Calculated properties

[HSE06] V2IrTe6 in #12 (remark: doubtful: it includes the strain energy of another functional's geometry): ΔE_f = -0.5 eV per atom
[PET-MAD-S 1.6+D3(BJ) (machine-learned potential)] Bi2Sb2SeSTe4, sheet: ΔE_f = -0.2 eV per atom
[r2SCAN+rVV10] Co3PdNi2 in #156 (remark: doubtful: it includes the strain energy of another functional's geometry): ΔE_f = 0.1 eV per atom
[r²SCAN] Zr2ZnN in #63: ΔE_f = -1.2 eV per atom
[HSE06] In2CdGeSe4 in #121: ΔE_f = -0.4 eV per atom
[AM05] Rb2PdH2 in #139: ΔE_f = -0.3 eV per atom
[HSE06] Ca4Mg2Co3Rh in C2 (remark: doubtful): ΔE_f = -0.1 eV per atom
[BEEF-vdW] MnFe4PtNi4 in #99 (remark: doubtful: it includes the strain energy of another functional's geometry): ΔE_f = 0.0 eV per atom